compound	theory	remark	nearest-neighbor distance from adsorbate Ru to surface Ru [Å]	minimum adsorbate–surface C–Ru distance [Å]	minimum adsorbate–surface Cl–Ru distance [Å]	longest Ru-C bond length in the adsorbate [Å]	length of the C–C bond in the adsorbed state [Å]	longest C-O bond length in the adsorbate [Å]
Ru(C2H5)Cl(CO)3/Ru(0001)	rev-vdW-DF2	a ligand is bound by another atom than usual	2.65	2.07	2.42	2.17	1.51	1.24